First-principles data

At the r2SCAN level, C substituting for Si at the coincidence interface of tetragonal MoSi2(110) with Ti(0001) (one solute atom per 0.71 nm², matched at 4:9 surface cells, rotated by 0.1°, Ti strained by 2.8% and 2.5%) (remark: not checked against measurements; an idealized interface, with no sites tried inside the Ti; a lower structure may exist; a lower, rearranged form isn't counted; the conductor would break within itself first) shows a free-surface segregation energy from a substitutional site in bulk MoSi2 (negative if bound) (solute on the Ti fracture surface) of -3.33 eV.